formula  system  functional  remark  result
amorphous SiO2 with 4.1 OH per nm²  inhibitor layer of (3-aminopropyl)triethoxysilane (bound by APTES + H* → SiC7H18NO2* + C2H6O), 1.45 nm² cell  rev-vdW-DF2//r2SCAN+rVV10  r2SCAN+rVV10 missed its lab check on layers' densities and losses; one patch of a glass that a learned potential made; the slab has a lower form  saturation coverage, until sites run out or further molecules gain over 0.6 eV less than the first 1.4 molecules per nm²
amorphous HfO2 with 6.7 OH per nm²  inhibitor layer of 2,2,6,6-tetramethyl-3,5-heptanedione (enol) (bound by Hthd + OH* → C11H19O2* + H2O), 1.19 nm² cell  HSE06-D3(BJ)//r2SCAN+rVV10  r2SCAN+rVV10 missed its lab check on layers' densities and losses; one patch of a glass that a learned potential made  saturation coverage, until sites run out or further molecules gain over 1.1 eV less than the first 1.7 molecules per nm²